DFT results

Zn8S3Se3Te2 [P3m1], neutral Zn vacancy (site 4 of 8), 48-atom cell
functional: r2SCAN+D3(BJ)
remark: doubtful
total spin moment per cell: 0.500 μ_B
maximum spin magnetic moment on a single atom: 0.037 μ_B

MgAl10O16 [R3m], neutral Mg-on-Al antisite (site 3 of 6), 27-atom cell
functional: LAK
total spin moment per cell: 1 μ_B
maximum spin magnetic moment on a single atom: 0.123 μ_B

Cu$_3$BaO$_4$ [Cmmm, no. 65], substitutional Ge impurity at the Cu site (GeCu) (site 2 of 2), substituted fraction x = 1/12
functional: PBE0-1/3
remark: doubtful: the moment doesn't fit the electron count, so bands are partly filled on this k-mesh
total spin moment per cell: 4 μ_B
maximum spin magnetic moment on a single atom: 0.697 μ_B

zinc-blende SiGe, substitutional Re impurity at the Si site (ReSi), substituted fraction x = 1/27
functional: PBEsol
remark: doubtful
total spin moment per cell: 0.160 μ_B
maximum spin magnetic moment on a single atom: 0.071 μ_B

stannite HgCu$_2$SiTe$_4$, substitutional Re impurity at the Hg site (ReHg), substituted fraction x = 1/5
functional: optB88-vdW
remark: doubtful
total spin moment per cell: 0.496 μ_B
maximum spin magnetic moment on a single atom: 0.194 μ_B

Ag2CdGeS4 [Pmn21], Be substituting for Ge, 1 in 4
functional: PBEsol
remark: doubtful
total spin moment per cell: 0.000 μ_B

In$_2$SeS [P6$_3$mc, no. 186], substitutional Sn impurity at the In site (SnIn) (site 1 of 4), substituted fraction x = 1/24
functional: vdW-DF-C09
remark: doubtful
total spin moment per cell: 0.247 μ_B
maximum spin magnetic moment on a single atom: 0.053 μ_B

AlGd$_3$O$_6$ [Cmc2$_1$, no. 36], neutral vacancy on the O sublattice (VO) (site 4 of 4), 40 atoms per supercell
functional: r2SCAN
total spin moment per cell: 84 μ_B
maximum spin magnetic moment on a single atom: 6.923 μ_B

PbLi$_2$K$_2$O$_4$ [C2/m, no. 12], neutral interstitial F atom (F$_\text{i}$), 27 atoms per supercell
functional: r2SCAN
total spin moment per cell: 1 μ_B
maximum spin magnetic moment on a single atom: 0.662 μ_B

half-Heusler IrZrAs, substitutional Fe impurity at the Ir site (FeIr), substituted fraction x = 1/8
functional: PBEsol
remark: doubtful: the moment doesn't fit the electron count, so bands are partly filled on this k-mesh
total spin moment per cell: 0.624 μ_B
maximum spin magnetic moment on a single atom: 0.439 μ_B

Cs$_4$SSe [R-3m, no. 166], neutral vacancy on the Cs sublattice (VCs) (10-fold site), 24 atoms per supercell
functional: MGGAC
total spin moment per cell: 1.003 μ_B
maximum spin magnetic moment on a single atom: 0.089 μ_B

Ag$_2$KCs$_3$Sb$_2$ [Pm, no. 6], substitutional Hg impurity at the Ag site (HgAg), substituted fraction x = 1/8
functional: LDA
remark: doubtful
total spin moment per cell: 0.000 μ_B
maximum spin magnetic moment on a single atom: 0.000 μ_B

zinc-blende BeS [F-43m], Ge substituting for S, 1 in 27
functional: r2SCAN
total spin moment per cell: 2 μ_B
maximum spin magnetic moment on a single atom: 0.463 μ_B

sodalite-type C4A3, substitutional Hg impurity at the Al site (HgAl), substituted fraction x = 1/12
functional: LAK
total spin moment per cell: 1 μ_B
maximum spin magnetic moment on a single atom: 0.155 μ_B

MgCd3Sn2O8 [Imm2], In substituting for Sn, 1 in 4
functional: r2SCAN+D3(BJ)-ATM
total spin moment per cell: 1 μ_B
maximum spin magnetic moment on a single atom: 0.179 μ_B

Al$_2$InScN$_4$ [P3m1, no. 156], neutral vacancy on the In sublattice (VIn), 32 atoms per supercell
functional: TPSS
total spin moment per cell: 3 μ_B
maximum spin magnetic moment on a single atom: 0.476 μ_B